Calculated properties

formula  space group  theory  result
CaGeHg  P6<sub>3</sub>mc  r2SCAN  DOS(E<sub>F</sub>) (with SOC) 0.04 per eV per atom
CHf<sub>4</sub>NP<sub>2</sub>  P-3m1  r2SCAN  ρλ product along the least favorable axis 34.2 ×10⁻¹⁶ Ω m²
HfInNb<sub>2</sub>  Imm2  r2SCAN  modulus of the indium nuclear quadrupole coupling e²Qq/h 114 MHz; highest ν<sub>NQR</sub>(In) 18.8 MHz
Br<sub>8</sub>CsFe<sub>2</sub>Pb  Cm  r2SCAN+U+rVV10  mean Bader atomic volume of cesium 40.2 Å3; mean Bader atomic volume of lead 26.0 Å3; mean Bader atomic volume of iron 13.7 Å3; mean Bader atomic volume of bromine 39.8 Å3
Pd<sub>9</sub>Sb<sub>2</sub>Sc  P4/mmm  r2SCAN  Re(ε) at 633 nm 0.21; imaginary part of the dielectric constant at a wavelength of 633 nm 30
KVPO<sub>4</sub>·H<sub>2</sub>O  Pmn2<sub>1</sub>  r2SCAN+U  m<sub>h</sub>* (∥ a) 7.0 m₀; c-axis hole mass m<sub>h</sub>,c 17 m₀
Au<sub>2</sub>BiMg  P4/mmm  r2SCAN  mean Bader atomic volume of magnesium 5.8 Å3; mean Bader atomic volume of gold 26.3 Å3; mean Bader atomic volume of bismuth 25.1 Å3
Ba<sub>2</sub>Rh<sub>3</sub>Sn  R-3m  r2SCAN  σ<sub>abs</sub>/V for a small spherical nanoparticle in water at λ = 400–700 nm 19 μm²/μm³; σ<sub>abs</sub>/V for a small spherical nanoparticle in water at λ = 700–1350 nm 5.0 μm²/μm³